Relaxed structures from a DFT study of these cases:
- an O vacancy with added H and F near the interface of SiO2 on Si(001) (model 2)
- an O vacancy near the interface of SiO2 on Si(001) (model 2)

They can include metastable forms and reference structures, such as a clean host or a free molecule. Learned potentials proposed many of the starting structures, and made any amorphous part.

A periodic cell (FH7O83Si167, charge -1, net moment 1 μB), relaxed in HSE06:
258
Lattice="12.1738 0 0 0 12.1738 0 0.0833 -0.0539 29.9199" pbc="T T T"
H 12.086 8.161 0.071
Si 9.043 6.942 0.234
Si 7.034 10.743 0.557
Si 4.104 5.244 0.682
O 7.827 7.919 0.691
Si 0.928 0.405 0.84
O 8.593 5.565 0.947
H 3.523 1.224 1.149
Si 10.049 3.007 1.109
O 3.875 6.792 1.082
Si 11.137 7.748 1.116
Si 4.91 1.75 1.239
Si 0.006 4.098 1.244
O 2.038 11.424 1.165
Si 10.909 11.637 1.286
O 2.974 9.093 1.895
Si 7.303 8.84 1.962
Si 6.145 0.044 2.227
Si 1.121 2.335 2.309
Si 8.728 4.587 2.254
Si 4.736 3.752 2.379
Si 3.533 7.648 2.428
Si 9.912 1.147 2.494
Si 12.036 6.067 2.485
Si 10.981 9.648 2.487
Si 2.505 10.555 2.467
Si 6.731 4.269 3.547
Si 5.576 8.004 3.521
Si 7.921 0.658 3.648
Si 9.018 9.187 3.636
Si 4.346 11.488 3.62
Si 2.95 3.002 3.682
Si 1.784 6.675 3.712
Si 10.259 5.459 3.84
Si 0.627 10.217 3.838
Si 11.635 1.814 3.881
Si 6.12 6.124 4.902
Si 3.666 1.157 4.97
Si 7.297 2.474 4.998
Si 4.926 9.713 5.027
Si 8.478 10.993 5.029
Si 2.381 4.834 5.051
Si 9.623 7.35 5.058
Si 0.032 12.105 5.128
Si 10.961 3.654 5.166
Si 1.209 8.425 5.176
Si 5.471 1.82 6.344
Si 4.28 5.474 6.306
Si 1.877 0.566 6.408
Si 9.1 3.031 6.428
Si 7.841 6.702 6.413
Si 11.488 7.886 6.439
Si 3.088 9.092 6.405
Si 6.689 10.359 6.412
Si 10.323 11.538 6.405
Si 0.609 4.269 6.487
Si 6.077 0.011 7.739
Si 4.864 3.647 7.704
Si 3.667 7.267 7.739
Si 9.728 1.192 7.759
Si 1.24 2.397 7.768
Si 8.486 4.868 7.766
Si 12.131 6.085 7.817
Si 7.262 8.53 7.772
Si 10.922 9.728 7.782
Si 2.458 10.924 7.761
Si 7.909 0.581 9.1
Si 11.574 1.778 9.112
Si 3.057 3.034 9.113
Si 6.667 4.228 9.108
Si 1.824 6.712 9.114
Si 5.443 7.917 9.128
Si 9.092 9.121 9.122
Si 0.605 10.337 9.108
Si 4.258 11.581 9.103
Si 10.308 5.455 9.15
Si 2.429 4.871 10.45
Si 6.068 6.075 10.442
Si 3.656 1.204 10.494
Si 7.282 2.38 10.458
Si 10.931 3.594 10.461
Si 9.711 7.312 10.476
Si 1.211 8.535 10.489
Si 4.826 9.769 10.465
Si 8.514 10.951 10.482
Si 12.181 12.138 10.505
Si 9.111 2.937 11.81
Si 0.59 4.25 11.779
Si 4.257 5.479 11.81
Si 7.879 6.689 11.796
Si 11.533 7.947 11.83
Si 6.649 10.392 11.79
Si 1.841 0.576 11.872
Si 5.487 1.772 11.861
Si 3.013 9.197 11.86
Si 10.351 11.513 11.864
Si 1.233 2.451 13.143
Si 8.491 4.807 13.068
Si 12.099 6.077 13.103
Si 3.646 7.337 13.129
Si 7.261 8.57 13.078
Si 9.698 1.128 13.231
Si 4.907 3.646 13.151
Si 10.941 9.715 13.294
Si 2.399 10.956 13.349
Si 6.067 12.127 13.277
Si 10.261 5.425 14.436
Si 1.757 6.749 14.37
Si 11.586 1.829 14.469
Si 3.084 3.048 14.476
Si 6.742 4.24 14.509
Si 5.487 7.967 14.464
Si 8.995 9.154 14.516
Si 7.92 0.43 14.66
Si 4.267 11.508 14.725
Si 0.547 10.387 14.764
Si 2.536 4.991 15.658
Si 6.33 6.202 15.749
Si 9.322 7.159 15.707
Si 7.447 2.421 15.829
Si 10.988 3.657 15.792
Si 3.683 1.297 15.939
Si 12.137 0.196 16.049
Si 1.125 8.382 15.95
Si 4.882 9.584 16.094
Si 8.716 10.841 16.231
O 7.837 6.668 16.355
F 10.047 9.901 16.821
Si 0.702 4.373 16.942
Si 4.216 6.047 16.978
Si 11.328 7.456 17.004
Si 5.597 2.003 17.156
Si 9.374 2.678 17.201
Si 10.105 0.393 17.311
Si 1.843 0.853 17.344
H 11.874 6.026 17.26
Si 3.205 8.233 17.25
Si 6.796 9.987 17.513
O 5.365 3.383 17.99
H 2.228 11.827 18.139
O 5.984 0.884 18.259
Si 1.535 2.923 18.499
O 11.257 8.05 18.521
O 9.132 3.49 18.639
Si 4.3 4.41 18.642
O 3.007 8.506 18.868
O 2.958 3.566 18.987
Si 6.063 11.635 18.998
Si 7.248 8.447 19.35
O 9.916 10.227 19.366
Si 10.516 11.719 19.448
O 6.259 7.145 19.492
O 8.799 7.918 19.473
Si 10.226 8.678 19.575
O 4.593 11.364 19.648
O 0.571 2.917 19.806
O 12.098 11.717 19.88
O 4.902 4.941 20.048
Si 8.95 3.276 20.232
O 7.129 11.76 20.221
O 7.934 2.054 20.493
Si 2.955 8.315 20.472
Si 5.392 6.363 20.626
H 6.974 9.252 20.566
O 9.698 0.18 20.706
O 2.371 0.027 20.82
O 10.379 2.948 20.908
O 1.464 7.892 20.93
Si 8.152 0.54 21.013
O 8.303 4.544 21.015
O 4.078 7.252 20.98
O 10.995 8.614 20.987
Si 3.689 11.257 20.97
Si 11.951 2.764 21.188
O 3.255 9.725 21.184
Si 0.792 12.123 21.188
Si 12.227 7.891 21.718
O 0.208 1.328 21.79
O 11.755 6.353 21.82
O 6.311 5.989 21.922
O 0.164 3.844 22.312
Si 7.356 4.805 22.309
O 0.676 10.999 22.319
O 4.567 11.675 22.255
H 7.915 0.419 22.455
O 6.607 3.425 22.746
Si 12.026 5.271 22.964
O 0.158 8.629 23.17
O 8.237 5.231 23.612
Si 0.076 10.199 23.561
O 4.994 1.562 23.735
Si 4.622 -0.002 23.778
O 1.148 5.781 23.759
O 10.735 10.724 23.811
O 10.812 5.286 24.016
Si 6.125 2.644 24.078
O 3.176 11.923 24.459
Si 9.425 4.792 24.626
O 5.737 11.398 24.641
O 7.337 1.868 24.836
O 9.551 3.18 24.755
O 8.224 10.618 24.794
O 0.991 10.484 24.875
O 3.232 5.214 25.046
O 5.599 6.354 24.962
O 6.328 8.875 24.976
Si 9.742 11.088 25.031
O 5.476 3.739 25.063
O 9.663 0.532 25.219
Si 1.651 5.399 25.224
Si 8.839 1.911 25.446
Si 6.742 10.385 25.365
Si 4.746 5.091 25.499
Si 2.399 10.981 25.506
O 0.977 3.976 25.649
Si 6.042 7.594 25.895
O 3.319 9.715 25.91
O 9.206 5.462 26.09
O 1.281 6.615 26.23
O 10.32 10.192 26.244
O 2.902 2.442 26.61
O 7.368 7.228 26.739
Si 1.372 2.91 26.807
O 0.446 1.558 26.855
O 4.85 7.899 26.939
O 2.141 11.757 26.897
O 8.777 2.202 27.032
O 6.677 10.536 26.996
O 4.75 5.144 27.115
H 3.619 2.661 27.211
Si 8.275 6.016 27.291
Si 3.735 8.994 27.304
O 12.024 8.508 27.519
Si 1.094 7.434 27.613
Si 11.132 9.878 27.591
Si 0.903 0.229 27.696
O 7.309 4.8 27.779
O 2.429 8.297 27.947
O 12.011 11.207 27.88
O 5.428 2.907 28.1
O 1.133 3.698 28.179
Si 5.774 4.496 28.163
O 5.498 0.281 28.287
O 4.434 10.036 28.34
Si 5.842 10.859 28.374
O 9.291 0.152 28.531
O 9.134 6.588 28.544
Si 8.874 1.714 28.551
O 0.919 6.287 28.76
O 10.007 9.789 28.777
Si 5.857 1.661 29.058
O 1.27 0.734 29.191
O 7.449 1.805 29.3
Si 1.299 4.795 29.33
O 9.857 2.654 29.419
O 5.476 5.118 29.613
Si 9.398 11.089 29.609
O 2.865 4.728 29.786
